DFT results

Within DFT-PBEsol, Sn₃GeSe₄ (space group P2/c) (remark: without LO-TO splitting) is found to have a highest phonon wavenumber at q = 0 (without LO–TO splitting) of 148 1/cm.
Within DFT-r2SCAN, the (110) chalcopyrite CuBSe₂ surface (space group I4̄2d) (5.6 Å film) is found to have a surface energy γ of 0.30 J/m^2.
The point defect Te_Ag× (site 2 of 5) in Ag₇Te₃Se (space group Cm) (33-atom cell, from the pure elements) was studied in DFT-HSE06 (remark: doubtful: it includes the strain energy of another functional's geometry), where its defect formation enthalpy ΔHf equals 1.55 eV.
Within DFT-HSE06, the (112̄0) FeCo₃Ni₂ surface (space group P3m1) (7.4 Å film) is found to have a calculated E_gap of 0.00 eV.
Ca2RuIrSn4 (space group Amm2) was studied in HISS, where its D(E) averaged from about 0.4 eV below to about 0.4 eV above EF equals 0.335 states/eV per atom.
Within r²SCAN+rVV10, the point defect V_Ni× (16-fold site) in MgNi₃ (space group P4̄m2) (24-atom cell, Mg-rich) is found to have a defect formation enthalpy ΔHf of 1.05 eV.
Within DFT-r2SCAN, a neutral Ti vacancy in TiMo5Ir2 (space group P-4m2) (32-atom cell) is found to have an average outward breathing displacement of the defect's nearest neighbours of -0.048 Å and a largest atomic shift in the host crystal of 0.138 Å.
The (101) surface of Sr2Ag (space group I4/mcm) (7.9 Å film) was studied in HSE12s, where its work function φ equals 2.55 eV.
The (100) surface of Sn5SSe4 (space group I4/mmm) (4.2 Å film) was studied in DFT-HSE06, where its conduction band minimum below the vacuum level equals 3.41 eV.
Within PET-OMat-S (machine-learned potential), La₃Bi₂Se (space group P3̄m1) is found to have a Hill shear modulus of 26.89 GPa, an E_VRH of 69.00 GPa, an elastic stiffness constant C11 of 87.15 GPa, an elastic stiffness constant C12 of 29.93 GPa, an elastic stiffness constant C13 of 42.30 GPa and an elastic stiffness constant C33 of 73.58 GPa.
Within DFT-HSE06, Ba₄As (space group Pm3̄m) is found to have a D(E) averaged from about 0.4 eV below to about 0.4 eV above EF of 0.874 states/eV per atom, a Hill shear modulus of 10.22 GPa, an E_VRH of 25.52 GPa, an elastic stiffness constant C11 of 36.54 GPa, an elastic stiffness constant C12 of 7.09 GPa and an elastic stiffness constant C44 of 7.97 GPa.
the (010) Pd₄Au₃Sn₂ surface (space group C2/m) (6.2 Å film) was studied in HISS, where its work function φ equals 4.72 eV.